Calculated properties

compound	symmetry	system	method	remark	formation energy for E_F in the middle of the band gap [eV]
orthorhombic BaSi2	Pnma	N on Si's site, site 4c at 0.2 0.25 0.47, in the growth that favours it most	r²SCAN with HSE06 band edges	further charges may be stable	2.17
spinel Sc₂CdSe₄	-	Zr on the Sc site (Zr_{Sc}), under the most favorable growth conditions for the defect	r²SCAN+rVV10 with HSE06 band edges	-	-0.44
K₈At₅Br₃	R3̄m, #166	antisite Br on the At sublattice (Br_{At}), 3b position, fractional coordinates 0, 0, 0.5, optimal growth conditions for forming the defect	r²SCAN+rVV10 with HSE06 band edges	-	-0.09
tetragonal InAgS₂	-	Fe on the In site (Fe_{In}), under the most favorable growth conditions for the defect	r²SCAN with HSE06 band edges	-	0.32